First-principles data

1. β-Si3N4(0001) with 6.0 NH2 and 6.0 NH per nm², N atom (in C2H9N2Si; bonded to 2 H and Si) of the adsorbed product of the step N-SiH(NMe2)2* + NH3 → N-SiH(NH2)(NMe2)* + HNMe2 (earlier: SiH(NMe2)3 binds at N-H and loses NMe2 as HNMe2), coverage 0.67 per nm²: r2SCAN ΔSCF on r2SCAN+rVV10 geometries (remark: its lab check passed, but had no case like this; the product may have lower forms) N 1s XPS binding energy referred to the vacuum level of the surface before adsorption and calibrated to a single measured peak 402.74 eV, binding energy offset of the nitrogen 1s photoemission peak from the substrate's own peak 2.32 eV, initial-state contribution to the N 1s core-level shift relative to the substrate peak 1.01 eV, ΔBE_final(N 1s) vs. substrate peak 1.31 eV
2. 4H-SiC (P63mc), interstitial Si, net spin 0 μB at charge +4 and 1 μB at charge +3, in a metastable form at charge +3: r2SCAN (remark: one charge is never the lowest (negative U); an unsure charge correction; such energies were too low in their lab check) optical ionization energy (vertical) for electron detrapping from charge +3 1.60 eV, E_em for hole capture at q = +3 (vertical, if radiative) 1.01 eV
3. *CHC → *C2 + *H on RuAl(100) (Al-terminated): harmonic transition-state theory on rev-vdW-DF2 (remark: this method missed its lab check on barriers) log10(k_f/s⁻¹) at 200 °C 6.6, log10(k_f/s⁻¹) at 300 °C 7.7, log10(k_f/s⁻¹) at 400 °C 8.4, lg(k_rev/s⁻¹) at 300 °C, site-normalised, unit coverages 9.1
4. low-density a-InGaZnO4 (ρ = 4.75 g/cm³), O atom (bonded to 2 In, 1 Ga and 1 Zn; 3.80 Å from the defect) at an O vacancy holding one H (charge +1; as H on metal; the missing O was bonded to 2 In and 1 Ga; nearest metals Ga at 1.9 Å, In at 2.4 Å, In at 2.9 Å, Zn at 3.3 Å and Zn at 4.0 Å): HSE06 on r2SCAN geometries (remark: such values missed their lab check; a learned potential made the glass) ¹⁷O NMR quadrupolar coupling parameter C_Q -3.13 MHz
5. gas-phase reaction SrEt2 → SrHEt + C2H4: r2SCAN-D4//PBE0-D3(BJ) (remark: not checked against measurements) ΔH_rxn at 298 K 99.9 kJ/mol
6. AlCl3 adsorbed on aminated monoclinic HfO2(001), with 3.8 bridging NH2 and 3.8 bridging OH per nm², coverage 0.95 per nm², intact: ωB97M-V//r2SCAN+rVV10 (remark: not checked against measurements; the surface is metastable, as it has a lower form) adsorption energy E_ads, with ½ E(Al2Cl6) as the adsorbate reference -1.98 eV
7. SrF2 (111) surface, reaction Sr* + F* + Al(CH3)3(g) → Sr(CH3)* + AlF(CH3)2(g) at a top Sr atom (originally bonded to 7 F), surface unit cell of 1.29 nm²: r2SCAN+rVV10 (remark: not checked against measurements) ligand uptake energy (negative = exothermic) 1.04 eV
8. Cl on O's site in amorphous In-Ga-Zn oxide (In:Ga:Zn = 1:1:2), mean over sites: DD-PBE0 (remark: a learned potential made the glass; not checked against measurements; the sites that gave a value needn't be typical) O-vacancy filling reaction energy vs. ½Cl2 (q_empty = 0, q_filled = +1, E_F at CBM, favorable below zero) -1.17 eV
9. amorphous oxide with a metal composition of In:Ga:Zn = 1:2:1, Zn atom (neighbours O at 1.89, 1.92, 1.99 and 2.15 Å; nearest metal In at 2.92 Å; 4.43 Å from the defect) at interstitial H (charge 0; as H on metal; nearest metals Zn at 1.7 Å, Ga at 2.5 Å, Ga at 2.8 Å, Ga at 2.9 Å and In at 2.9 Å): r2SCAN (remark: a learned potential made the glass; the isotropic part lacks core polarization; this form is never the stable one in HSE06) isotropic value of the ⁶⁷Zn hyperfine A tensor -5.3 MHz, principal ⁶⁷Zn HFCC (smallest in magnitude) -3.4 MHz, intermediate-magnitude principal component of the zinc-67 hyperfine interaction -5.8 MHz, largest-magnitude principal component of the zinc-67 hyperfine interaction -6.7 MHz
10. isolated slab with 16 metal-atom layers built from bulk ferroelectric Pca21 Hf0.5Zr0.5O2 in the (101) orientation, c-axis polarization, alternating hafnium and zirconium planes, uncovered surfaces: r2SCAN+rVV10 (remark: not checked against measurements; it may have no barrier to the lower form; only metastable) interlayer spacing between cation layers 1 and 2 (numbered from the positively polarized surface) 1.348 Å, interlayer spacing between cation layers 2 and 3 (numbered from the positively polarized surface) 2.060 Å, interlayer spacing between cation layers 3 and 4 (numbered from the positively polarized surface) 1.719 Å, interlayer spacing between cation layers 4 and 5 (numbered from the positively polarized surface) 1.850 Å, interlayer spacing between cation layers 5 and 6 (numbered from the positively polarized surface) 1.832 Å, interlayer spacing between cation layers 6 and 7 (numbered from the positively polarized surface) 1.834 Å
11. SiH2I_ads → SiHI_ads + H_ads on silicon-terminated tetragonal WSi2(112): rev-vdW-DF2 stretched Si-H bond length in the TS geometry (bond breaking) 1.60 Å, transition-state imaginary-mode wavenumber with immobile slab atoms, sign dropped 50 cm-1, net charge on the adsorbate at the saddle point (Bader partitioning) -0.20 e, zero-point energy contribution to the forward activation barrier -0.05 eV
12. polar orthorhombic (Pca21) ZrO2 with La on 12.5% of the cation sites and compensating vacancies on 3.12% of the O sites, with the dopants filling adjacent cation planes in turn, normal to the polar phase's b axis, zero stress, Zr28La4O62 supercell, single domain, axis 1 ∥ long axis, axis 3 ∥ P (fluorite reference): r2SCAN+rVV10 (remark: not checked against measurements; linear only in small strains) second-order elastic constant C11 298 GPa, second-order elastic constant C22 343 GPa, second-order elastic constant C33 348 GPa, second-order elastic constant C23 125 GPa, second-order elastic constant C13 109 GPa, second-order elastic constant C12 132 GPa